First-principles data

At the PBEsol on HSE06 geometries level, Co_Ti in anatase TiO2 [No. 141] (charge +1, spin 1, about Cs symmetry, nucleus: Ti with 6 O at 1.94 to 2.00 Å, 3.01 Å from the atom with the most spin) (remark: a lower, rearranged state exists; another electronic state than HSE06's) shows a net spin on the atom (in its Voronoi cell) of 0.003 electrons.

According to hybrid DFT (HSE06), Ti on Hf's site next to Zr on Hf's site in monoclinic HfO2 [P21/c] (charge -1, spin 1/2, about C1 symmetry, nucleus: Hf with 7 O at 2.04 to 2.29 Å, 3.22 Å from the atom with the most spin) has a net spin on the atom (in its Voronoi cell) of 0.000 electrons.

According to DD-PBE0 on HSE06 geometries, Zn on Si's site in zinc-blende SiGe [F-43m] (an ordered alloy, charge -1, spin 1/2, about Cs symmetry, nucleus: Si with 4 Ge at 2.40 to 2.41 Å, 6.08 Å from the atom with the most spin) (remark: probably depends on the cell's size) has a net spin on the atom (in its Voronoi cell) of 0.022 electrons.

According to hybrid DFT (HSE06), the N_O–N_O center in InGaZnO4 [No. 10] (Ga and Zn ordered in rows, charge +1, spin 1/2, on the O site with 2 Ga and 2 Zn at a mean 1.99 Å and the O site with 2 Ga and 2 Zn at a mean 1.99 Å, about C2h symmetry, nucleus: Ga with 5 O at 1.88 to 2.16 Å, 3.55 Å from the atom with the most spin, mean of 4 alike) has a net spin on the atom (in its Voronoi cell) of 0.000 electrons.